When the (001) surface of molybdomenite (PbSeO3) (19.2 Å film) is calculated with PW91 (remark: doubtful: the cells may differ in a second way, such as a distortion that only some of them made, so their differences needn't come from the stated change), the ionization potential is 5.83 eV.

Experimentally, GaP (F-43m) has an ionisation energy of 5.86 eV. We ran HSE06@PBE on the (10-10) surface of wurtzite GaP (10.1 Å film) and found that its ionization potential is 5.70 eV.

When a (110)-cut slab of CdZnO2 (about 9 Å thick ({100} on the underlying cubic axes), with Sr for the outermost Cd) is calculated with HSE03, the ionization potential is 2.87 eV.

When the (111) surface of cubic C [Fd-3m, #227] (22.6 Å film, hydrogen-capped) is calculated with HSE06@PBE, the ionization potential is 3.91 eV.